Simulation summary

PBE gives the (001) surface of CsReN2F2 [C2/c] (6.1 Å film) a computed smallest direct gap of 1.761 eV.